Computed values

Formula	Space group	Method	Result
BiK₂Cs₄As	P6̄m2	r²SCAN+rVV10	average Bader volume per Cs atom 44.9 Å^3; average Bader volume per K atom 27.4 Å^3; average Bader volume per Bi atom 73.5 Å^3; average Bader volume per As atom 63.4 Å^3
In₅AgCa	P4/mmm	r²SCAN	average Bader volume per Ca atom 14.5 Å^3; average Bader volume per Ag atom 22.1 Å^3; average Bader volume per In atom 27.8 Å^3
ZnNiLa₂	P2₁/m	r²SCAN	average Bader volume per La atom 26.9 Å^3; average Bader volume per Ni atom 23.4 Å^3; average Bader volume per Zn atom 24.4 Å^3
Fe₄ScP₂	P4₂/mnm	r²SCAN	average Bader volume per Sc atom 10.7 Å^3; average Bader volume per Fe atom 11.4 Å^3; average Bader volume per P atom 17.5 Å^3
La₂PN	P2/c	r²SCAN	average Bader volume per La atom 22.8 Å^3; average Bader volume per P atom 32.8 Å^3; average Bader volume per N atom 19.8 Å^3
CuNb2O6	C2	r²SCAN+U	average Bader volume per Cu atom 8.6 Å^3; average Bader volume per Nb atom 9.2 Å^3; average Bader volume per O atom 12.2 Å^3
AlMgSi	Pnma	r²SCAN	average Bader volume per Mg atom 6.5 Å^3; average Bader volume per Al atom 10.9 Å^3; average Bader volume per Si atom 35.1 Å^3
CrV₂Ti	P4/mmm	r²SCAN	average Bader volume per Ti atom 12.8 Å^3; average Bader volume per V atom 14.6 Å^3; average Bader volume per Cr atom 15.0 Å^3
GaZn₁₁Ca	C2/m	r²SCAN	average Bader volume per Ca atom 13.8 Å^3; average Bader volume per Zn atom 15.6 Å^3; average Bader volume per Ga atom 17.1 Å^3
Bi₅Ba₅O₁₃	C2	r²SCAN	average Bader volume per Ba atom 24.8 Å^3; average Bader volume per Bi atom 19.5 Å^3; average Bader volume per O atom 15.4 Å^3
Au₃AgMg₄Sr₂	P4̄m2	r²SCAN	average Bader volume per Sr atom 21.1 Å^3; average Bader volume per Mg atom 7.9 Å^3; average Bader volume per Ag atom 32.5 Å^3; average Bader volume per Au atom 44.7 Å^3
Sn₄Au₃CaBa₂	P4̄m2	r²SCAN	average Bader volume per Ba atom 28.2 Å^3; average Bader volume per Ca atom 14.8 Å^3; average Bader volume per Au atom 30.7 Å^3; average Bader volume per Sn atom 29.6 Å^3
CuDy₃SiS₇	P6₃	r²SCAN	average Bader volume per Dy atom 15.6 Å^3; average Bader volume per Cu atom 12.5 Å^3; average Bader volume per Si atom 5.3 Å^3; average Bader volume per S atom 25.0 Å^3
In₂CoLa	Cmcm	r²SCAN	average Bader volume per La atom 23.2 Å^3; average Bader volume per Co atom 17.1 Å^3; average Bader volume per In atom 23.8 Å^3
Pb₂PdSe₂O₆Cl₂	P2₁/c	r²SCAN	average Bader volume per Pb atom 22.7 Å^3; average Bader volume per Pd atom 18.8 Å^3; average Bader volume per Se atom 16.1 Å^3; average Bader volume per Cl atom 27.3 Å^3; average Bader volume per O atom 14.9 Å^3
Ba3Pd2Sn2	Pbcm	r²SCAN	average Bader volume per Ba atom 29.5 Å^3; average Bader volume per Pd atom 27.2 Å^3; average Bader volume per Sn atom 37.3 Å^3